First-principles data

compound; symmetry; theory; hole effective mass m_h* harmonically averaged over directions [m_0]; mixing energy relative to HgTe and CdTe in the P63mc structure [meV atom⁻¹]
Cd5HgTe6; P31m; PBEsol; 0.120; 2.098